First-principles data

O vacancy close to the o-Hf0.5Zr0.5O2(100)/a-SiO2 heterointerface, 0.3 Å into the orthorhombic Hf0.5Zr0.5O2 from interface 2, at a site bonded to 1 Hf + 1 Si + 1 Zr
functional: HSE06
remark: one site in one model; a metastable level; the defect moves or rebonds away from this site; this method missed its lab check; includes rebonding
vertical level above valence band of orthorhombic Hf0.5Zr0.5O2 (charge +1 to 0): 5.27 eV
vertical level above valence band of orthorhombic Hf0.5Zr0.5O2 (charge 0 to +1): 0.76 eV
ΔQ between the relaxed geometries of charge states +1 and 0: 12.4 amu^½ Å